| formula | space group | case | functional | remark | result |
|---|---|---|---|---|---|
| amorphous In-Ga-Zn-O (In:Ga:Zn = 1:1:2) | - | O atom (bonded to 2 In, 1 Ga and 2 Zn at 2.05 to 2.32 Å), defect-free, melt-quenched sample 6 | r²SCAN with semicore states | such values missed their lab check; a learned potential made the glass | ¹⁷O quadrupolar coupling constant C_Q 2.61 MHz |
| 4H-SiC | P63mc | Cu on C's site, 4H polytype, quasi-cubic (k) C site, neutral, 3 unpaired electrons, 1e20 defects/cm³, averaged over directions | HSE06 (partly with r²SCAN force constants) + T-matrix and Boltzmann transport | the same calculation in r2SCAN missed its lab check; leaves out scattering by the defect's spin or reorientation; from a small supercell, whose images affect the defect strongly | lattice thermal conductivity κ_L at 300 K in the mass-only approximation for defect scattering 231 W/(m·K); κ_L (300 K, defect IFC perturbation only) 234 W/(m·K) |
| the aqueous cleavage of the Si-O bond of Si(OSiH3)(OH)F-OSiH3 (a cluster model of SiO2) by H3PO4 | - | 3 further explicit waters, etchant at 1 mol/L, associative path | LC-ωPBE-D3(BJ)/SMD//B3LYP-D4 | this method missed its lab check | Gibbs free energy of the reactant complex relative to the separated reactants at 25 °C 9.6 kJ/mol; Gibbs free energy of the first intermediate (adduct) relative to the separated reactants at 25 °C 36.6 kJ/mol; ΔG of TS2 vs. separated reactants (H transfer, 25 °C) 49.9 kJ/mol; free energy of intermediate 2 (an adduct) with respect to the isolated reactants at 25 °C 51.2 kJ/mol; Gibbs free energy change from the isolated reactants to transition state 3 (silicon–oxygen bond scission) at 25 °C 54.9 kJ/mol; relative Gibbs energy of the post-reaction complex (25 °C, separated reactants as zero) 29.3 kJ/mol |
| amorphous InGaZnO4 (cooled at 270 K/ps) | - | Zn atom (with a share of the trapped electrons; neighbours O at 2.06, 2.10 and 2.24 Å; nearest metal Zn at 2.57 Å; 1.67 Å from the defect) at an O vacancy (charge 0; the missing O was bonded to 1 In and 2 Zn; nearest metals Zn at 1.7 Å, Zn at 1.7 Å, In at 2.5 Å, Ga at 3.6 Å and Zn at 3.6 Å) | r2SCAN | a learned potential made the glass | gain ΔN_s in sphere-integrated s-state occupation, referenced to the same atom in the defect-free system 0.09 |
| elementary step CH3NC(CH3)NCH* + O* → CH3NC(CH3)NC* + OH* on Ru(10-15) | - | - | r²SCAN+rVV10//rev-vdW-DF2 | not checked against measurements | reaction energy E_rxn, non-interacting separate adsorbates -0.12 eV |
| Mo(acac)3(ads) on Mo(110) | - | acac: acetylacetonate | r²SCAN+rVV10//rev-vdW-DF2 | the same calculation in rev-vdW-DF2 missed its lab check | E_ad (negative = bound) -7.29 eV; formation energy (reference phases: Mo(s), CH4(g), H2O(g), H2(g)) 9.86 eV |
| neutral Si atom interacting with a neutral Ar atom in vacuum | - | lowest potential curve found, separated-atom asymptote set to zero | scalar-relativistic CCSD(T) | not checked against measurements | interatomic potential at 1.6 Å 6.997 eV; interatomic potential at 1.8 Å 3.284 eV; interatomic potential at 2 Å 1.589 eV; interatomic potential at 2.2 Å 0.770 eV; interatomic potential at 2.4 Å 0.356 eV; interatomic potential at 2.6 Å 0.144 eV |
| wurtzite AlN with 25% Mg and 25% Hf on the cation sublattice | - | zero pressure, one Al24Mg12Hf12N48 SQS | r²SCAN+rVV10 | - | mean BEC of Al perpendicular to c 2.65 e; average cc component of the Born effective charge tensor of Al 2.78 e; mean BEC of Mg perpendicular to c 1.88 e; average cc component of the Born effective charge tensor of Mg 2.03 e; mean BEC of Hf perpendicular to c 3.54 e; average cc component of the Born effective charge tensor of Hf 4.13 e |